Calculated properties

[DFT-HSE06] monoclinic Ag₈Cd₄FeSn₃Se₁₂S₄ in Cm, no. 8: calculated VBM–CBM gap = 0.00 eV